First-principles data

Calculations on electrons in Ca4GeN4 (P21/c) with r²SCAN + SOC yield a highest power factor over relaxation time (300 K) of 2.5 ×10¹⁰ W/(m K² s), a highest power factor over relaxation time (600 K) of 6.5 ×10¹⁰ W/(m K² s) and a highest power factor over relaxation time (900 K) of 11 ×10¹⁰ W/(m K² s). With HSE06 + SOC, we obtain for free carriers (electrons) in Ca3ZnO4 (Cmmm) a highest power factor over relaxation time (300 K) of 2.5 ×10¹⁰ W/(m K² s), a highest power factor over relaxation time (600 K) of 6.8 ×10¹⁰ W/(m K² s) and a highest power factor over relaxation time (900 K) of 12 ×10¹⁰ W/(m K² s). With HSE06 + SOC, we obtain for free carriers (electrons) in Mg4TiN4 (P-1) a highest power factor over relaxation time (300 K) of 3.0 ×10¹⁰ W/(m K² s), a highest power factor over relaxation time (600 K) of 8.2 ×10¹⁰ W/(m K² s) and a highest power factor over relaxation time (900 K) of 14 ×10¹⁰ W/(m K² s). Calculations on holes in Ag2VO2(PO4) (C2/m) with r²SCAN + SOC (remark: The holes are so heavy that they may hop rather than move in bands, which the calculation assumes) yield a highest power factor over relaxation time (300 K) of 7.0 ×10¹⁰ W/(m K² s), a highest power factor over relaxation time (600 K) of 9.0 ×10¹⁰ W/(m K² s) and a highest power factor over relaxation time (900 K) of 9.5 ×10¹⁰ W/(m K² s). Calculations on free carriers (electrons) in ScAl2F9 (P-3m1) with r²SCAN + SOC (remark: The electrons are so heavy that they may hop rather than move in bands, which the calculation assumes) yield a highest power factor over relaxation time (300 K) of 7.4 ×10¹⁰ W/(m K² s), a highest power factor over relaxation time (600 K) of 5.8 ×10¹⁰ W/(m K² s) and a highest power factor over relaxation time (900 K) of 4.4 ×10¹⁰ W/(m K² s). Calculations on holes in the valence band of MgHfF6 (R-3) with HSE06 + SOC (remark: The holes are so heavy that they may hop rather than move in bands, which the calculation assumes) yield a highest power factor over relaxation time (300 K) of 30 ×10¹⁰ W/(m K² s), a highest power factor over relaxation time (600 K) of 38 ×10¹⁰ W/(m K² s) and a highest power factor over relaxation time (900 K) of 39 ×10¹⁰ W/(m K² s). Calculations on free carriers (electrons) in Ba3Sc2O5Se (P4/mmm) with r²SCAN + SOC yield a highest power factor over relaxation time (with a coefficient of at least 100 microvolt per K, 300 K) of 3.8 ×10¹⁰ W/(m K² s). Calculations on electrons in InGaS2 (I4/mcm) with r²SCAN + SOC (remark: The undoped crystal's own electrons and holes change the coefficient by 10 μV/K or more up to 10¹⁹ per cm³ at 300 K, up to 10²⁰ at 600 K and up to 10²⁰ at 900 K, and the second set's often at heavier doping and lower temperature too. Those values hang on the overlap, and on giving electrons and holes the same relaxation time. r2SCAN can close a real gap. HSE06 gives these bands no gap) yield a highest power factor over relaxation time (300 K) of 1.7 ×10¹⁰ W/(m K² s), a highest power factor over relaxation time (600 K) of 6.6 ×10¹⁰ W/(m K² s) and a highest power factor over relaxation time (900 K) of 14 ×10¹⁰ W/(m K² s). With r²SCAN + SOC, we obtain for holes in Ba2SrCaTe4 (P2/m) a highest power factor over relaxation time (300 K) of 5.6 ×10¹⁰ W/(m K² s), a highest power factor over relaxation time (600 K) of 16 ×10¹⁰ W/(m K² s) and a highest power factor over relaxation time (900 K) of 27 ×10¹⁰ W/(m K² s). With HSE06, we obtain for holes in the valence band of NaHoS2 (R-3m) a highest power factor over relaxation time (with a coefficient of at least 100 microvolt per K, 300 K) of 18 ×10¹⁰ W/(m K² s). Calculations on free carriers (electrons) in InB5O8(OH)2 (C2) with HSE06 + SOC yield a highest power factor over relaxation time (300 K) of 3.7 ×10¹⁰ W/(m K² s), a highest power factor over relaxation time (600 K) of 6.6 ×10¹⁰ W/(m K² s) and a highest power factor over relaxation time (900 K) of 6.8 ×10¹⁰ W/(m K² s). Calculations on free carriers (electrons) in potassium nitrite (KNO2) (Cm) with r²SCAN + SOC (remark: The electrons are so heavy that they may hop rather than move in bands, which the calculation assumes) yield a highest power factor over relaxation time (300 K) of 12 ×10¹⁰ W/(m K² s), a highest power factor over relaxation time (600 K) of 11 ×10¹⁰ W/(m K² s) and a highest power factor over relaxation time (900 K) of 8.9 ×10¹⁰ W/(m K² s).